Simulation summary

compound  space group  lab value  theory  result
spinel NiFe2O4  Fd-3m  density = 5.38 g/cm³ (theoretical (fully dense) density)  r2SCAN+U  density 5.17 g cm⁻³
LuScNi2  Fm-3m  -  r²SCAN  bulk modulus K 110 GPa
Fe2Pd4As  P-4m2  -  r²SCAN  net magnetization 0.00 μ_B/atom
TiCr2H6  Immm  -  r²SCAN  maximum local magnetic moment 2.31 μB; saturation magnetisation μ_0M_s 0.99 T; unsigned degree of spin polarisation at EF 7 %; energy change from FM to the most stable non-FM ordering 30 meV per magnetic atom
lithium iron hydroxyphosphate (LiFe(PO4)(OH))  P-1, No. 2  -  r²SCAN  net magnetization 0.00 μ_B/atom
zinc beryllium oxide ZnBe4O5  Cmc21, No. 36  -  r²SCAN  shear modulus 123.6 GPa; E 309 GPa
Zr-Cu-Cd compound Zr2CuCd  Fm-3m, No. 225  -  GGA-PBE  average volume per atom 19.8 Å3/atom
AgHgAsSe3  Cc, No. 9  -  HSE  calculated minimum vertical gap between the valence and conduction bands 1.67 eV
EuTiO3Br  C2/m  -  r²SCAN  calculated minimum vertical gap between the valence and conduction bands 0.30 eV
FeIClF  P42mc, No. 105  -  r2SCAN+rVV10  density 4.30 g cm⁻³; E_coh 3.47 eV atom⁻¹
yttrium ruthenium germanide YRuGe  P-62m, No. 189  -  r²SCAN  formation enthalpy -0.75 eV atom⁻¹
calcium cobalt nickel antimonide Ca6Co9Ni4Sb  I4/mcm, No. 140  -  r²SCAN  density 5.16 g cm⁻³; E_compound − E_competing phases 50 meV per atom; E_coh 3.96 eV atom⁻¹; density of states at the Fermi level 0.72 per eV per atom